Computed values

According to r2SCAN, an Al_Ga center in A15 Nb₃Ga in Pm-3n, #223 (12.5% Al-doped) has a N(E) within ~0.4 eV of E_F of 1.184 states/eV per atom.
According to PBE, a Tiᵢ× center in Ti in Fm-3m, #225 (27-site supercell) has a N(E) within ~0.4 eV of E_F of 1.574 states/eV per atom.
According to PBEsol, a C_N center (site 2 of 3) in B₄N₃P in Cm, #8 (1 out of 15) has a N(E) within ~0.4 eV of E_F of 0.092 states/eV per atom.
At the PBE level, zirconium aluminum antimonide (Zr₁₀Al₃Sb₃) in P-62m, #189 shows a N(E) within ~0.4 eV of E_F of 0.664 states/eV per atom.
At the PBE level, Ca substituting for Y (next to 12 Y) in LaY2 in P-6m2 (25% Ca) shows a N(E) within ~0.4 eV of E_F of 1.739 states/eV per atom.
At the PBEsol level, tungsten molybdenum oxide (WMoO₄) in Cmmm, #65 shows a N(E) within ~0.4 eV of E_F of 0.319 states/eV per atom.
According to revPBE, the (11-20) surface of NiAs-type CrSb in P63/mmc (4.0 Å film) has a N(E) within ~0.4 eV of E_F of 0.470 states/eV per atom, a spin polarization near E_F of 65.37 % and a maximum local spin moment of 3.545 μ_B.
According to PBE, GaAlNAs in P3m1, #156 has a N(E) within ~0.4 eV of E_F of 0.088 states/eV per atom.
According to PBE, a Va_Al× center in GaAlNP in Pmm2, #25 (32-site supercell) (remark: doubtful) has a N(E) within ~0.4 eV of E_F of 0.151 states/eV per atom.
According to MS2, WSiC₂ in P6₃mc, #186 has a N(E) within ~0.4 eV of E_F of 0.433 states/eV per atom.
At the TPSS level, Mn₃Ir₂Al₃ intermetallic in P-6m2, #187 shows a N(E) within ~0.4 eV of E_F of 0.481 states/eV per atom and a maximum local spin moment of 3.580 μ_B.
According to PW91, a Va_Sn× center (site 1 of 3) in Au₅CuSn₆ intermetallic in P-3m1, #164 (36-site supercell) has a N(E) within ~0.4 eV of E_F of 0.366 states/eV per atom.